Computed values

With HISS, we obtain for a V_O–N complex near the m-HfO2(001)/a-SiO2 interface (m-HfO2 side of interface 2, defect-interface separation 0.8 Å) (remark: one site in one model; a lower state of another sort isn't counted; not checked against measurements) a binding energy (positive if bound) relative to a free N atom (Fermi level at mid-gap of monoclinic HfO2) of 3.06 eV.